Calculated properties

| compound | space group | system | functional | remark | result |
|---|---|---|---|---|---|
| As substituting for Si at the Σ3 (111)[1-10] symmetric tilt grain boundary in diamond-cubic Si | - | most stable site, charge 0, one solute atom per 1.16 nm² | r2SCAN meta-GGA | a carrier is delocalized, so it depends on the cell's size | shortest As-Si distance from the solute 2.43 Å; Bader charge of the As solute -1.12 e; Voronoi volume of the As solute 21.4 Å³ |
| first transition state in the aqueous cleavage of the Si-O bond of Si(OH)-O at a corner of the cage Si4O6, whose other corners bear H (a cluster model of SiO2) by H3PO4 | - | 3 further explicit waters, etchant at 1 mol/L, associative path; at this point: Si-O forms | B3LYP-D4/C-PCM | - | Si-O distance (bond to the leaving group) 1.668 Å; magnitude of the imaginary frequency 100 cm-1; Si-O distance (forming bond) 2.339 Å; angle between the forming bond and the bond to the leaving group 82 degrees |
| TiN(111), with a full layer of NH in the places of the next N | - | surface N atom (bonded to 2 H and 3 Ti; donating 2 H bonds to N; 0.2 Å above the adsorbate-free surface's top heavy atom) beside intact adsorbed CO, coverage 1.08 per nm² | r²SCAN ΔSCF on r²SCAN+rVV10 geometries | its lab check passed, but had no case like this; an idealized termination; a bond of the surface opens | core-level N 1s binding energy (from the Fermi level, calibrated to one measured line) 398.44 eV; core-level N 1s binding-energy shift (relative to the substrate's own line) 1.22 eV; initial-state part of the N 1s shift (relative to the substrate's own line) 0.00 eV; final-state (screening) part of the N 1s shift (relative to the substrate's own line) 1.22 eV |
| amorphous InGaZnO4 (a-InGaZnO4) | - | O atom (bonded to 3 Ga; 3.97 Å from the defect) at an O vacancy (charge +2; the missing O was bonded to 1 In and 2 Zn; nearest metals Zn at 2.0 Å, In at 2.2 Å, Zn at 2.4 Å, Ga at 2.7 Å and Ga at 2.7 Å) | r2SCAN meta-GGA | not checked against measurements; a learned potential made the glass; without the cell's charged background, about 0.2 eV higher per unit of positive charge; with the core hole its sign may differ | initial-state O 1s binding-energy shift (relative to its element's mean in the defect-free film) 0.70 eV; initial-state O 1s binding-energy shift (relative to the same atom without the defect) -0.19 eV |
| amorphous In-Zn oxide (In:Zn = 1:1) | - | Zn atom (bonded to 4 O; 2.82 Å from the defect) at interstitial H (charge -1; as a hydroxyl; nearest metals Zn at 2.4 Å, Zn at 2.5 Å, Zn at 2.8 Å, Zn at 2.8 Å and Zn at 2.8 Å) | HSE06 on r²SCAN geometries | such values missed their lab check; a learned potential made the glass; it may ionize in a larger cell; metals trap two of the electrons, and in HSE06 such forms are almost never as stable as charge +1 | quadrupole coupling C_Q of ⁶⁷Zn 26.5 MHz |
| reaction Rh(CH2CHCHCH2)(Cp)* → Rh(CH2CHCCH2)(Cp)* + H* on Rh(111) precovered with 1.9 (Cp) per nm² | - | surface cell area 1.57 nm² | harmonic transition-state theory on RPBE//rev-vdW-DF2 | an adsorbate's ring lies on the surface, and has nearly left its metal; an adsorbed state may be short-lived; DFT didn't follow the whole path; may be too fast, as any rise to the separated fragments isn't counted; the reactant is unbound in this method, so this means little | log10 of the forward rate constant in s⁻¹ (200 °C) 0.8; log10 of the forward rate constant in s⁻¹ (300 °C) 2.8; log10 of the forward rate constant in s⁻¹ (400 °C) 4.2 |
| rutile TiO2 | P4_2/mnm, no. 136 | complex formed by a F-on-O substitution and a F-on-O substitution, charge 0, spin 1, about C2 symmetry, nucleus: Ti with 6 O at 2.00 to 2.03 Å, with the most spin, mean of 2 alike | HSE06 hybrid DFT | hardly checked against measurements for such a metal; much of the isotropic part may be the PAW potential's error; the orbital term is left out, and may be large | principal ⁴⁷Ti hyperfine value (smallest in size) 5.28 MHz; principal ⁴⁷Ti hyperfine value (middle in size) 10.8 MHz; principal ⁴⁷Ti hyperfine value (largest in size) 27.9 MHz; core-polarization part of the isotropic ⁴⁷Ti hyperfine coupling 23.9 MHz |
| polar o-Hf0.5Zr0.5O2 with 12.5% of the cations replaced by Ga and 3.12% of the O sites left vacant as compensation | - | epitaxially strained to the (111) plane of the polar phase at +2% biaxial strain, in its own lowest-energy orientation, single Hf14Zr14Ga4O62 SQS | r²SCAN+rVV10 | the best-oriented polar phase is strongly distorted | effective coordination number of O 3.1; mean bond length of O 2.104 Å |
| amorphous ternary oxide containing indium and gallium in a mole ratio of 2 to 1 | - | O atom (bonded to 2 In and 1 Ga; 3.26 Å from the defect) at an O vacancy holding one H (charge -1; as H on metal; the missing O was bonded to 2 In and 2 Ga; nearest metals In at 1.9 Å, Ga at 1.9 Å, Ga at 2.1 Å, In at 2.6 Å and Ga at 3.5 Å) | r2SCAN meta-GGA | such values missed their lab check; a learned potential made the glass; metals trap two of the electrons, and in HSE06 such forms are almost never as stable as charge +1 | quadrupole coupling C_Q of ¹⁷O 5.62 MHz; field-gradient asymmetry η 0.23 |
| elementary step CH3CH2OH* + O* ⟶ CH3CH2O* + OH* on O-precovered Ru(0001) at 9.8 O per nm² | - | surface cell area 1.02 nm² | harmonic transition-state theory on rev-vdW-DF2 | this method missed its lab check on clean surfaces' barriers; a lower minimum lies just before the saddle | log10 of the forward rate constant in s⁻¹ (200 °C, per site at unit coverages) 10.5; log10 of the forward rate constant in s⁻¹ (300 °C, per site at unit coverages) 10.9; log10 of the forward rate constant in s⁻¹ (400 °C, per site at unit coverages) 11.2 |
| RhSi | Pnma | Pt migration by the vacancy mechanism, on Rh's site, paired with a vacancy of Rh, axes b < a < c | PBEsol on r²SCAN geometries | the same calculation in r2SCAN missed its lab check | activation energy of diffusion at a fixed vacancy concentration 2.84 eV |
| gaseous TiCp(NH2) | - | name: amido(cyclopentadienyl)titanium | binary-encounter-Bethe (BEB) theory on G0W0 levels//ωB97X-D3(BJ) | not checked against measurements | electron-impact ionization rate coefficient (Maxwellian electrons, kT = 2 eV) 1.5e-15 m³/s; electron-impact ionization rate coefficient (Maxwellian electrons, kT = 3 eV) 7.7e-15 m³/s; electron-impact ionization rate coefficient (Maxwellian electrons, kT = 5 eV) 3.7e-14 m³/s; electron-impact ionization rate coefficient (Maxwellian electrons, kT = 10 eV) 1.6e-13 m³/s |
| S on O's site near the interface of amorphous HfO2 on monolayer WS2 | - | 6.0 Å into the amorphous HfO2 from interface 1, at a site bonded to 3 Hf, Fermi level at the VBM of monolayer WS2, against orthorhombic S8 and O2 molecules | HISS | one site in one model; not checked against measurements | formation energy (charge +2) 2.27 eV; formation energy (charge +1) 3.60 eV; formation energy (charge 0) 3.67 eV |
| bare Cu(100) | - | ordered monolayer of the phosphonic acid C6H2F5O3P (R-PO(OH)2 → RPO3H* + ½ H2, R = pentafluorophenyl), 3.16 molecules per nm², 2 per cell | rev-vdW-DF2 | not checked against measurements | reaction energy per molecule (from the uncoated surface and the gas, negative if favourable) -1.95 eV; reaction energy per area (from the uncoated surface and the gas, negative if favourable) -6.2 eV/nm²; work function of the uncoated surface 4.81 eV |
| C | Fd-3m, no. 227 | complex formed by a substitutional Mg atom and a substitutional O atom, charge +2, spin 1, about C3v symmetry, nucleus: C with 4 C at 1.53 to 1.55 Å, 2.33 Å from the atom with the most spin, mean of 6 alike | r²SCAN on HSE06 geometries | - | net spin on the atom (in its Voronoi cell) 0.037 electrons |
| α-cristobalite SiO2(101) with 4.9 single silanols per nm² | - | reaction O-V(NMe2)3* → O-V(NMe2)(NMeCH2)* + HNMe2 (hydrogen transfer between ligands; following O-H* + V(NMe2)4 → O-V(NMe2)3* + HNMe2; the grafted V is bonded to one O of the surface), 1.63 nm² cell | transition-state theory on ωB97M-V//r²SCAN+rVV10 with a CCSD(T) cluster correction | not checked against measurements; the reference surface isn't in its lowest form | log10 of the rate constant of crossing the barrier in s⁻¹ (from the start of the path, 100 °C) -10.1; log10 of the rate constant of crossing the barrier in s⁻¹ (from the start of the path, 200 °C) -5.3; log10 of the rate constant of crossing the barrier in s⁻¹ (from the start of the path, 300 °C) -2.2; log10 of the rate constant of crossing the barrier in s⁻¹ (from the start of the path, 400 °C) 0.0 |